1. GaPOS3 (space group P1), -1.2% uniaxial strain along [001]: r2SCAN meta-GGA longest distance from S to its first shell of neighbours 2.285 Å, mean transverse strain 0.215 %
2. ordered BaS0.2Se0.8 (space group Immm, #71): r2SCAN meta-GGA longest distance from S to its first shell of neighbours 3.304 Å
3. NaAgHgGeSSe3 (space group P1): HSE06 hybrid DFT longest distance from S to its first shell of neighbours 2.680 Å
4. Cu2ZnGeTe3S (space group Cm, #8), +3.6% uniaxial strain along [010]: r2SCAN meta-GGA longest distance from S to its first shell of neighbours 2.395 Å, mean transverse strain -1.026 %
5. In2AlGaS4 (space group Cm), -0.5% biaxial strain in the (010) plane: r2SCAN meta-GGA longest distance from S to its first shell of neighbours 2.308 Å, strain normal to the (010) plane 0.195 %
6. TlInS (space group Cmcm, #63): r2SCAN meta-GGA longest distance from S to its first shell of neighbours 2.596 Å
7. KSbS2 (space group C2/c), +1.5% uniaxial strain along [010]: r2SCAN meta-GGA longest distance from S to its first shell of neighbours 2.773 Å, mean transverse strain -0.346 %
8. Si2S3O (space group C2, #5), +1% biaxial strain in the (010) plane: HSE06 hybrid DFT longest distance from S to its first shell of neighbours 2.143 Å, strain normal to the (010) plane -0.405 %
9. InBiS2 (space group C2/m, #12), at 8 GPa: DFT (PBEsol) longest distance from S to its first shell of neighbours 2.686 Å, change in volume -14.28 %
10. InS (space group Pnnm, #58), -1% biaxial strain in the (100) plane: r2SCAN meta-GGA longest distance from S to its first shell of neighbours 2.549 Å, strain normal to the (100) plane 2.087 %
11. SrCa2SSe2 (space group Immm, #71): r2SCAN meta-GGA longest distance from S to its first shell of neighbours 2.987 Å
12. RbKAu2SeS (space group Amm2, #38), -0.5% biaxial strain in the (001) plane: r2SCAN meta-GGA longest distance from S to its first shell of neighbours 2.318 Å, strain normal to the (001) plane 0.360 %
13. SnS (space group Pnma, #62), +2.4% uniaxial strain along [001]: DFT (PBEsol) longest distance from S to its first shell of neighbours 2.659 Å, mean transverse strain -0.706 %
14. NbAsS (space group Immm, #71): DFT (PBEsol) longest distance from S to its first shell of neighbours 2.640 Å
15. marcasite FeS2, -0.75% biaxial strain in the (001) plane: r2SCAN meta-GGA longest distance from S to its first shell of neighbours 2.243 Å, strain normal to the (001) plane 0.350 %
16. α-GeS: r2SCAN+rVV10 longest distance from S to its first shell of neighbours 2.439 Å
17. GeS2 (space group Fdd2): DFT (PBEsol) longest distance from S to its first shell of neighbours 2.236 Å
18. CsKAg2ZrS4 (space group P2, #3), -1.2% biaxial strain in the (010) plane: r2SCAN meta-GGA longest distance from S to its first shell of neighbours 2.598 Å, strain normal to the (010) plane 0.559 %
19. Pb3ZnSTe2Se (space group Pm, #6), -1.2% uniaxial strain along [001]: HSE06 hybrid DFT longest distance from S to its first shell of neighbours 2.833 Å, mean transverse strain 0.344 %
20. PbZnS2 (space group Pmn21), at 2 GPa: r2SCAN+rVV10 longest distance from S to its first shell of neighbours 2.992 Å, change in volume -6.805 %
21. MgSO4 (space group Cmcm), at 5 GPa: r2SCAN meta-GGA longest distance from S to its first shell of neighbours 1.491 Å, change in volume -5.688 %
22. CsHS (space group P21/m), +0.5% biaxial strain in the (010) plane: r2SCAN meta-GGA longest distance from S to its first shell of neighbours 1.344 Å
23. Sc4Se3SCl4 (space group Fmm2, #42): r2SCAN+D3(BJ) longest distance from S to its first shell of neighbours 2.598 Å
24. ZnCdSSe (space group Cm, #8), +1% biaxial strain in the (001) plane: r2SCAN meta-GGA longest distance from S to its first shell of neighbours 2.552 Å, strain normal to the (001) plane -1.075 %
25. Zn6SeSTe4 (space group I222), -0.8% biaxial strain in the (010) plane: HSE06 hybrid DFT longest distance from S to its first shell of neighbours 2.448 Å, strain normal to the (010) plane 0.647 %
26. AgAlS2 (space group Pna21, #33), at 4 GPa: r2SCAN meta-GGA longest distance from S to its first shell of neighbours 2.535 Å, change in volume -5.079 %
27. Mg2Zn2STe3 (space group Pmm2, #25), +2% uniaxial strain along [100]: r2SCAN meta-GGA longest distance from S to its first shell of neighbours 2.497 Å, mean transverse strain -0.576 %
28. RbHS (space group Cmcm, #63), -1% biaxial strain in the (001) plane: r2SCAN meta-GGA longest distance from S to its first shell of neighbours 1.347 Å, strain normal to the (001) plane 0.694 %
29. In2S3 (space group Imm2, #44), -1% uniaxial strain along [100]: r2SCAN meta-GGA longest distance from S to its first shell of neighbours 2.512 Å, mean transverse strain 0.260 %
30. Sr2HfS4 (space group Pbam, #55), +0.5% uniaxial strain along [010]: r2SCAN meta-GGA longest distance from S to its first shell of neighbours 2.635 Å, mean transverse strain -0.156 %
31. Cd3Hg2S4Te (space group Imm2, #44), at 1 GPa: r2SCAN meta-GGA longest distance from S to its first shell of neighbours 2.577 Å, change in volume -1.743 %
32. Cd2Be2S3Se (space group Amm2, #38), at 7.5 GPa: r2SCAN meta-GGA longest distance from S to its first shell of neighbours 2.104 Å, change in volume -8.405 %